DFT results

a-Al2O3 (7.2 F/nm²), etch step *AlF + HCl(g) → *AlF-Cl + H (on 1 O) (HCl splitting its H-Cl bond), at a site with one Al that starts bonded to F at 1.78, O at 1.80, O at 1.88, O at 1.88 and O at 1.88 Å, 1.11 nm² cell; rev-vdW-DF2//r²SCAN+rVV10 (remark: not checked against measurements; a surface atom is also pulled from its site; one patch of a glass that a learned potential made; one site of one small amorphous model; the surface is metastable, as it has a lower form); reaction energy from separated reactants to product -1.11 eV